Computed values

r2SCAN meta-GGA run on monoclinic Cd2SbAsS4Br2 [Cm] finished: average distance between As and its 5 nearest neighbours = 2.611 angstrom, average distance between Sb and its 5 nearest neighbours = 2.748 angstrom